DFT results

When Sr2ZrTiO6 (P4/mmm) is calculated with MACE-MPA-0 (machine-learned potential), the incompressibility is 161 GPa.
We ran r2SCAN+rVV10 on orthorhombic GeSb$_2$Se$_2$Te$_2$ (Imm2) (at p = 2 GPa) and found that its theoretical band gap is 0.0 eV.